Computed values

gaseous AlH2(OH)⁻, doublet, anion of: dihydrido(hydroxo)aluminium by ωB97X-D3(BJ) (remark: the ion is at best metastable) -> shortest Al-H distance (center to ligand) 1.629 Å, longest Al-H distance (center to ligand) 1.641 Å, Al-O distance 1.780 Å, H-Al-H angle 112 degrees, smallest H-Al-O angle 109 degrees, largest H-Al-O angle 112 degrees
gaseous AlH3(OMe2)⁺, doublet, cation of: (dimethyl ether)trihydridoaluminium by ωB97X-D3(BJ) -> shortest Al-H distance (center to ligand) 1.552 Å, longest Al-H distance (center to ligand) 1.675 Å, Al-O distance 1.832 Å, smallest H-Al-H angle 57 degrees, largest H-Al-H angle 132 degrees, smallest H-Al-O angle 106 degrees
gaseous AlH3(CO)⁺, doublet, in loosely held pieces, cation of: carbonyltrihydridoaluminium by ωB97X-D3(BJ) -> shortest Al-H distance 1.565 Å, Al-C distance 2.214 Å